compound	symmetry	case	method	electron band mass [mₑ]
Sc2InN3	P-3m1	[0001] axis strained by +2%, remaining dimensions unchanged	r²SCAN+D3(BJ)	0.53
Mg2SnSiO6	R3	-	PBE+U	0.37
Ta2Mo2O11	R-3m	-	DFT-LDA	0.66
PbSnSSe	Pm	-3% biaxial strain parallel to (001), zero out-of-plane strain	rev-vdW-DF2	0.22